DFT results

With DFT-r2SCAN, we obtain for Cu1 Ge2 Ir1 La1 in I-4m2, no. 119 a bulk modulus K of 116 GPa. Calculations on B2 Co5 Mg2 Ti1 in P4/mbm, no. 127 with DFT-r2SCAN yield a real part of the dielectric function at 633 nm of 6.3 and an imaginary part of the dielectric constant at a wavelength of 633 nm of 22. Calculations on Mn1 Rh1 Ti2 in Fm-3m, no. 225 with DFT-r2SCAN yield a Fermi-level density of states of 0.24 per eV per atom. Calculations on Au1 Ge1 P1 in R3m, no. 160 with DFT-r2SCAN yield a Pugh's ratio B/G of 2.07, a compressional wave velocity of 4.07 km/s, a v_t of 2.21 km/s, an average acoustic velocity of 2.46 km/s, a T_D of 263 K and a κ_L,min of 0.61 W/(m K).